Simulation summary

| formula | symmetry | case | method | remark | electron effective mass [m0] |
|---|---|---|---|---|---|
| ScAl2N3 | I-4m2 | - | r2SCAN | - | 0.49 |
| PbCdBr6 | R-3 | - | PBEsol | doubtful: the gap is so narrow that the bands may be inverted | 0.16 |
| FeYB2O6 | R-3 | - | r2SCAN | not the ground state | 3.42 |
| HfSnO3 | P21/m | - | PBEsol | - | 1.23 |
| Bi2S2Se | Immm | - | LDA | doubtful | 0.16 |
| Cd2Mg2SSe3 | P3m1 | - | r2SCAN+D4 | - | 0.18 |
| As4Se4Br3Cl | Cm | - | r2SCAN+D3(BJ) | - | 0.39 |
| PdBa2H4 | I4/mmm | - | r2SCAN | - | 0.64 |
| RbCu3Se2 | P-3m1 | - | LDA | doubtful: it relaxed to a cell whose proportions differ from the given one's by over 8% | 0.49 |
| AlTl4AgSe8 | P-42m | - | HSE06 | - | 0.12 |
| Ga5ScN6 | P-4m2 | - | PBEsol | - | 0.20 |
| Bi2Ca3Ba3SbH3 | R32 | - | LDA | - | 0.26 |
| Mg2K2SbP | P21/m | superlattice with 2/2 periodicity | PBEsol | - | 0.17 |
| PtNaPO4 | I4/mcm | - | r2SCAN | doubtful | 2.01 |
| RbAgSi2 | P4/mmm | - | r2SCAN | - | 0.52 |
| Rb2InBr5 | P4/mmm | - | PBEsol+D3(BJ) | - | 0.38 |